{"compound": "NH3 adsorbed on amorphous SiO2 (F: 4.1 nm⁻²)", "system": "coverage 0.69 per nm², intact", "method": "r2SCAN+rVV10", "remark": "one small patch, and a learned potential made the glass; the surface is metastable, as it has a lower form", "shortest bond from adsorbate N to surface Si [Å]": 2.03, "shortest hydrogen bond (N-H···F, from the adsorbate's H to the acceptor) [Å]": 2.01, "largest change in N-H bond length on adsorption [Å]": 0.003}
{"compound": "atomic N adsorbed on bare CoSi2(111), ending in a Si-Co-Si trilayer", "system": "coverage 0.91 per nm²", "method": "RPBE", "remark": "a bond of the surface opens", "shortest bond from adsorbate N to surface Si [Å]": 1.81}